Calculated properties

* MnNbTa4 in P4/mmm, #123: r²SCAN computed energy band gap 0.0 eV
* PaAc2Tl2S6 in C2/m, #12: HSE computed energy band gap 2.3 eV
* GaZnMg in C2/m, #12: r²SCAN computed energy band gap 0.0 eV
* V2NpNa3S6 in C2/m, #12: HSE computed energy band gap 0.8 eV
* NiSc2Ge2 in C2/m, #12: HSE computed energy band gap 0.0 eV
* ScPdSr2O6 in P2_1/c, #14: HSE computed energy band gap 0.4 eV
* C16H15N3O6 in P1: r2SCAN+rVV10 computed energy band gap 2.0 eV
* GaScLi2Br6 in R3, #146: HSE computed energy band gap 3.2 eV
* HgLiCsS2 in Cmme, #67: HSE computed energy band gap 3.5 eV
* Rb(O2)3F2 in C2/m: HSE computed energy band gap 0.1 eV
* SrSnSe2 in R-3m: r2SCAN+rVV10 computed energy band gap 1.3 eV
* In2CaBa2P4 in C2/m, #12: HSE computed energy band gap 1.1 eV